Compound & Symmetry & System & Method & Remark & Result \\
\hline
Nb2OsB2 & P4/mnc & r2SCAN structure & DFT-PBEsol & - & G/A (ballistic) across (001) 0.422 ×10¹⁵ S/m²; G/A (ballistic) across (100) 0.428 ×10¹⁵ S/m²; G/A (ballistic) across (110) 0.424 ×10¹⁵ S/m²; G/A (ballistic) across (101) 0.439 ×10¹⁵ S/m²; G/A (ballistic) across (111) 0.436 ×10¹⁵ S/m² \\
Mg₂Ni₃Si Laves phase & - & - & TASK & not checked against measurements & G/A (ballistic) across (0001) 0.656 ×10¹⁵ S/m²; G/A (ballistic) across (101̄0) 0.339 ×10¹⁵ S/m²; G/A (ballistic) across (112̄0) 0.332 ×10¹⁵ S/m²; G/A (ballistic) across (101̄1) 0.356 ×10¹⁵ S/m²; mean ballistic G/A, averaged over all planes 0.451 ×10¹⁵ S/m² \\